DFT results

gas-phase dissociative electron attachment e⁻ + Ir(EtCp)2 → Ir(EtCp)⁻ + EtCp by PBE0-D3(BJ)//ωB97X-D3(BJ) (remark: not checked against measurements) → 0 K thermochemical threshold energy 3.51 eV